With r2SCAN+rVV10, we obtain for CH3Cl adsorbed on α-cristobalite SiO2(101) with 4.9 single silanols per nm² (coverage 0.61 per nm², intact) a surface deformation energy of 0.06 eV, an E_def(adsorbate) of 0.00 eV, an adsorbate-slab interaction energy, excluding deformation energies of -0.47 eV, an E_ads,nl (nonlocal dispersion part of the adsorption energy) of -0.15 eV, a ΔZPE_ads of 0.03 eV and a highest adsorbate harmonic frequency of 3184 cm⁻¹.